| Compound | System | Method | Remark | Result |
|---|---|---|---|---|
| bare (010) β-Ga2O3 | C atom (bonded to 3 H and C) of intact adsorbed EtOH, surface coverage 0.73 nm⁻² | PBEsol ΔSCF on r2SCAN+rVV10 geometries | not checked against measurements; the surface is metastable, as it has a lower form | ΔBE C 1s (ref. C bonded to 3 H and C in gas-phase EtOH) 0.03 eV |
| a-HfO2 (6.7 OH/nm²) | C atom (bonded to H and 2 C; one of 5 alike) of intact adsorbed benzaldehyde, surface coverage 0.84 nm⁻² | PBEsol ΔSCF on r2SCAN+rVV10 geometries | not checked against measurements; one small patch, and a learned potential made the glass; less sure, as electrons probably drifted into a level that the hole pulls down | core-level C 1s binding-energy shift (relative to C bonded to H and 2 C in gaseous benzaldehyde, a mean over 5 such atoms) -0.83 eV |
| α-cristobalite SiO2(101) with 2.4 OSiMe3 and 2.4 OH per nm² | C atom (in a molecule with no bond to the surface; bonded to 2 H, C and Si) of intact adsorbed Si(nPr)(OMe)3, coverage 0.61 per nm² | HSE06 ΔSCF on r2SCAN+rVV10 geometries | not checked against measurements; one of several forms of this termination | core-level C 1s binding-energy shift (relative to C bonded to 2 H, C and Si in gaseous Si(nPr)(OMe)3) -0.31 eV |
| surface-hydroxylated (0001) α-Al2O3 (areal density of bridging OH = 15.3 nm⁻²) | C atom (in a molecule with no bond to the surface; bonded to N and 3 C; one of 2 alike) of intact adsorbed Mo(NtBu)2(NMe2)2, surface coverage 0.73 nm⁻² | PBEsol ΔSCF on r2SCAN+rVV10 geometries | not checked against measurements | core-level C 1s binding-energy shift (relative to C bonded to N and 3 C in gaseous Mo(NtBu)2(NMe2)2) -0.67 eV |
| clean m-ZrO2(-111) | C atom (bonded to 3 H and C; 1.8 Å above the adsorbate-free surface's top heavy atom) of intact adsorbed GaEt3, surface coverage 0.75 nm⁻² | PBEsol ΔSCF on r2SCAN+rVV10 geometries | not checked against measurements | C 1s binding energy shift relative to C bonded to 3 H and C in gas-phase GaEt3 -0.75 eV |
| bare Co(0001) slab | C atom (in C2H6Al; bonded to 3 H and Al; one of 2 alike) of the adsorbed product of the step AlMe3 → AlMe2* + Me*, surface coverage 1.19 nm⁻² | r2SCAN ΔSCF on r2SCAN+rVV10 geometries | not checked against measurements; the product may have lower forms | C 1s CLS (reference: C bonded to 3 H and Al in TMAl gas, WF of the adsorbate-free surface added) -1.42 eV; initial-state part of the C 1s shift (relative to C bonded to 3 H and Al in gaseous AlMe3, after adding the adsorbate-free surface's work function) 0.77 eV; final-state (screening) part of the C 1s shift (relative to C bonded to 3 H and Al in gaseous AlMe3, after adding the adsorbate-free surface's work function) -2.19 eV |
| bare Ir(111) | C atom (in CO; bonded to O, and to Ir of the surface; one of 2 alike) of reacted dicobalt hexacarbonyl tert-butylacetylene (split into C10H9Co2O4 (on Ir), 2 × CO (on Ir) and H (on Ir)), coverage 0.63 per nm² | PBEsol ΔSCF on r2SCAN+rVV10 geometries | not checked against measurements; other products may be lower | core-level C 1s binding-energy shift (relative to C bonded to O and Co in gaseous CCTBA, a mean over 6 such atoms, after adding the adsorbate-free surface's work function) -1.30 eV |
| heterostructure of SiO2 on 4H-SiC with (1-100) substrate orientation | C atom (bonded to 1 C at 1.49 Å and 3 Si at 1.95 to 2.00 Å; bonded to the added C; 1.1 Å into the 4H-SiC from the interface) at interstitial C (charge +2; 0.9 Å into the 4H-SiC from the interface) in a stack | HSE06 ΔSCF | atoms' shifts narrowly missed their lab check; one small model of the interface; includes a wider rearrangement of the stack; atoms move off their sites | defect-induced shift in the C 1s binding energy of the same atom 2.27 eV |
| Si(111), with one Cl on each top Si atom | C atom (in CH3; bonded to 3 H, and to Si of the surface) of reacted AlMe2(OiPr) (split into C4H10AlClO (with Cl from the slab, with no bond to the surface) and CH3 (on Si)), coverage 0.87 per nm² | PBEsol ΔSCF on r2SCAN+rVV10 geometries | not checked against measurements; other products may be lower | C 1s binding energy shift relative to C bonded to 3 H and Al in gas-phase AlMe2(OiPr) -0.78 eV |
| hydroxylated anatase TiO2(001) at a terminal OH coverage of 4.7 nm⁻² | C atom (bonded to 3 H and O; one of 4 alike) of intact adsorbed Hf(OMe)4, surface coverage 0.78 nm⁻² | HSE06 ΔSCF on r2SCAN+rVV10 geometries | not checked against measurements; the real surface's full reconstruction is left out | C 1s binding energy shift relative to C bonded to 3 H and O in gas-phase Hf(OMe)4 -0.14 eV |
| bare Cu(111) slab | C atom (bonded to 3 H and O; one of 4 alike) of intact adsorbed Sn(OMe)4, surface coverage 1.14 nm⁻² | RPBE ΔSCF on r2SCAN+rVV10 geometries | not checked against measurements; partly dissociated, with a bond stretched by over 18%; the hole is probably overscreened in this small cell; a charge-transfer final state, so the main line may lie higher | core-level C 1s binding-energy shift (relative to C bonded to 3 H and O in gaseous Sn(OMe)4, after adding the adsorbate-free surface's work function) -1.00 eV |
| 4H-silicon carbide | F in an interstitial position adjacent to a Ge atom occupying a Si lattice site, 4H polytype, charge -1, on the Si site with 4 C at 1.88 to 1.89 Å, atom: C with 3 Si at 1.83 to 1.93 Å, 1 Ge at 1.98 Å and 1 F at 2.27 Å, 2.0 Å from the defect | HSE06 ΔSCF on r2SCAN geometries | such values missed their lab check | C 1s XPS chemical shift vs. the equivalent site in the defect-free crystal -0.55 eV; C 1s core-level shift with respect to the site-averaged pristine bulk value -0.58 eV |
| Mo(110), with half a layer of O in threefold hollows (2×1) | C atom (bonded to 2 H and 2 C; one of 2 alike) of intact adsorbed tricarbonyl(1,3-cyclohexadiene)ruthenium, coverage 0.89 per nm² | r2SCAN ΔSCF on r2SCAN+rVV10 geometries | not checked against measurements; a bond of the surface opens; the hole is probably overscreened in this small cell; a charge-transfer final state, so the main line may lie higher | core-level C 1s binding-energy shift (relative to C bonded to 2 H and 2 C in gaseous Ru(chd)(CO)3, after adding the adsorbate-free surface's work function) -0.38 eV; final-state (screening) part of the C 1s shift (relative to C bonded to 2 H and 2 C in gaseous Ru(chd)(CO)3, after adding the adsorbate-free surface's work function) -1.44 eV |
| bare (0001) β-Si3N4 | C atom (bonded to 2 H, O and C; C-O 1.45 Å, C-C 1.51 Å; one of 2 alike) of intact adsorbed Si(OEt)4, surface coverage 0.67 nm⁻² | r2SCAN ΔSCF on r2SCAN+rVV10 geometries | not checked against measurements; the surface is metastable, as it has a lower form; partly dissociated, with a bond stretched by over 18% | ΔEB(C 1s) relative to gas-phase tetraethyl orthosilicate (C bonded to 2 H, O and C) 0.08 eV; initial-state part of the C 1s shift (relative to C bonded to 2 H, O and C in gaseous Si(OEt)4) 1.20 eV; final-state (screening) part of the C 1s shift (relative to C bonded to 2 H, O and C in gaseous Si(OEt)4) -1.12 eV |
| bare NiSi(010), in the setting Pnma, whose b is the shortest axis | C atom (bonded to H, O and 2 C) of intact adsorbed AlMe2(OiPr), coverage 0.44 per nm² | r2SCAN ΔSCF on r2SCAN+rVV10 geometries | not checked against measurements; the thin slab distorts; the surface is metastable, as it has a lower form; at best metastable, as a reacted form is lower | core-level C 1s binding-energy shift (relative to C bonded to H, O and 2 C in gaseous AlMe2(OiPr), after adding the adsorbate-free surface's work function) -0.47 eV; initial-state part of the C 1s shift (relative to C bonded to H, O and 2 C in gaseous AlMe2(OiPr), after adding the adsorbate-free surface's work function) 1.62 eV; final-state (screening) part of the C 1s shift (relative to C bonded to H, O and 2 C in gaseous AlMe2(OiPr), after adding the adsorbate-free surface's work function) -2.09 eV |
| (111) facet of In2O3 in the bixbyite structure, hydroxylated to 3.4 bridging OH per nm² | C atom (in C12H33HfN4; bonded to 2 H, N and C; C-N 1.49 Å, C-C 1.52 Å; one of 2 alike) of reacted Hf(NEtMe)4 (turned into C12H33HfN4 (with H from the slab, on O)), surface coverage 0.56 nm⁻² | PBEsol ΔSCF on r2SCAN+rVV10 geometries | not checked against measurements; other products may be lower | shift in C 1s core binding energy relative to carbon attached to 2 H, N and another C in Hf(NMeEt)4 gas -0.47 eV |